Simulation summary

Task: estimate the ωB97M-V//r2SCAN+rVV10 result for the reaction Hf(HCOO)* + Cl* + HCOOH(g) → Hf(HCOO)2* + HCl(g) at a top Hf atom (originally bonded to 4 O and 3 Cl) on m-HfO2(-111) chlorinated to 9.2 Cl per nm² (A = 1.31 nm² per surface cell) (remark: not checked against measurements; a state may be metastable; includes the strain of a crowded layer; may include a rearrangement of the surface).
Answer: ΔE of ligand uptake -1.01 eV

Task: estimate the HSE06-D3(BJ)//r2SCAN+rVV10 result for the reaction AlH* + F* + H2(g) → AlH2* + HF(g) at the added Al atom (originally bonded to 5 F) on α-AlF3(01-12) + 1 AlF3 (A = 1.92 nm² per surface cell) (remark: not checked against measurements; a state may be metastable).
Answer: ΔE of ligand uptake 2.07 eV